## hydroxylated (-111) surface of monoclinic HfO2 with 2.3 terminal and 2.3 bridging OH groups per nm², C atom (bonded to O and Cr, and to O of the surface) of intact adsorbed Cr(CO)6, coverage 0.76 per nm²
r2SCAN ΔSCF on r2SCAN+rVV10 geometries results
remark: its lab check passed, but had no case like this; a bond of the surface opens; less sure, as electrons probably drifted into a level that the hole pulls down
C 1s core ionization energy (relative to the vacuum level of the surface with no adsorbate, calibrated using one experimental peak): 292.35 eV